Simulation summary

HSE predicts that Be on Si's site next to Ti on Si's site in 4H-SiC (space group P63mc) (4H polytype, charge -1, spin 1/2, on the hexagonal site of Si and the quasi-cubic site of Si, about C1 symmetry, nucleus: Ti with 4 C at 1.95 to 2.06 Å, part of the defect, 4.42 Å from the atom with the most spin) (remark: transition-metal guests' couplings missed their lab check) has an isotropic HFCC of titanium-47 of -0.11 MHz and a dipolar hyperfine constant T for ⁴⁷Ti (A∥ = a_iso + 2T) of -0.52 MHz.
r2SCAN on HSE06 geometries gives Cr on Ti's site in rutile TiO2 (space group P42/mnm) (charge -1, spin 3/2, about D2h symmetry, nucleus: Ti with 6 O at 1.89 to 2.00 Å, 2.91 Å from the atom with the most spin, mean of 2 alike) (remark: hardly checked against measurements for such a metal; in a test radical the isotropic part was over 25% off the all-electron value) an isotropic HFCC of titanium-47 of -1.36 MHz and a dipolar hyperfine constant T for ⁴⁷Ti (A∥ = a_iso + 2T) of -0.11 MHz.
PBEsol on HSE06 geometries gives Mg on Zr's site next to Ti on Zr's site in monoclinic ZrO2 (space group P21/c) (charge -1, spin 1/2, about C1 symmetry, nucleus: Ti with 7 O at 1.78 to 2.51 Å, part of the defect, 4.22 Å from the atom with the most spin) (remark: transition-metal guests' couplings missed their lab check; this charge is never the stable one) an isotropic HFCC of titanium-47 of 0.01 MHz and a dipolar hyperfine constant T for ⁴⁷Ti (A∥ = a_iso + 2T) of -0.03 MHz.
HSE gives palladium substituting for titanium in tetragonal strontium titanium oxide (charge -1, spin 1/2, about C1 symmetry, nucleus: Ti with 6 O at 1.80 to 2.06 Å, 3.91 Å from the atom with the most spin) (remark: hardly checked against measurements for such a metal; some of the distortion may be the host's own) an isotropic HFCC of titanium-47 of -9.79 MHz and a dipolar hyperfine constant T for ⁴⁷Ti (A∥ = a_iso + 2T) of -1.53 MHz.
HSE gives Al on Hf's site next to Ti on Hf's site in HfZrO4 (space group Pc) (polar orthorhombic phase, Hf and Zr in alternate (001) planes, charge 0, spin 1/2, about C1 symmetry, nucleus: Ti with 7 O at 1.84 to 2.71 Å, part of the defect, 2.71 Å from the atom with the most spin) (remark: transition-metal guests' couplings missed their lab check; a lower, rearranged state exists) an isotropic HFCC of titanium-47 of 0.97 MHz and a dipolar hyperfine constant T for ⁴⁷Ti (A∥ = a_iso + 2T) of -0.07 MHz.
DD-PBE0 on HSE06 geometries gives the titanium-vacancy pair (Ti_Mg–V_O) in magnesia (space group Fm-3m, #225) (charge 0, spin 1, about C4v symmetry, nucleus: Ti with 5 O at 2.14 to 2.27 Å, part of the defect and with the most spin) (remark: transition-metal guests' couplings missed their lab check; much of the isotropic part may be the PAW potential's error; the orbital term is left out, and may be large) an isotropic HFCC of titanium-47 of 26.3 MHz.
PBEsol on HSE06 geometries gives the sulfur-titanium pair (S_O–Ti_Hf) in m-hafnium dioxide (charge -2, spin 1, on the O site with 3 Hf at a mean 2.08 Å, about C1 symmetry, nucleus: Ti with 6 O at 2.16 to 2.31 Å and 1 S at 2.33 Å, part of the defect and with the most spin) (remark: transition-metal guests' couplings missed their lab check; much of the isotropic part may be the PAW potential's error; the orbital term is left out, and may be large) an isotropic HFCC of titanium-47 of 25.1 MHz.
r2SCAN on HSE06 geometries gives the silicon-titanium pair (Si_Al–Ti_Al) in 2H-aluminium nitride (charge -1, spin 3/2, about C1 symmetry, nucleus: Ti with 4 N at 2.07 to 2.24 Å, part of the defect and with the most spin) (remark: transition-metal guests' couplings missed their lab check; much of the isotropic part may be the PAW potential's error; the orbital term is left out, and may be large; in a test radical the isotropic part was over 25% off the all-electron value) an isotropic HFCC of titanium-47 of -4.32 MHz.
r2SCAN on HSE06 geometries predicts that the phosphorus-titanium pair (P_Si–Ti_Hf) in hafnon (hafnium orthosilicate) (charge 0, spin 1/2, about C2v symmetry, nucleus: Ti with 8 O at 2.08 to 2.63 Å, part of the defect and with the most spin) (remark: transition-metal guests' couplings missed their lab check; much of the isotropic part may be the PAW potential's error; the orbital term is left out, and may be large; in a test radical the isotropic part was over 25% off the all-electron value) has an isotropic HFCC of titanium-47 of 29.9 MHz.